Calculated properties

MgInSnBi (space group P4mm); SevenNet-l3i5 (machine-learned potential); shear modulus (Hill average): 3.97 GPa; Young's modulus (Hill average): 11.55 GPa; elastic constant C11: 48.54 GPa; elastic constant C12: 42.09 GPa; elastic constant C13: 39.82 GPa; elastic constant C33: 44.53 GPa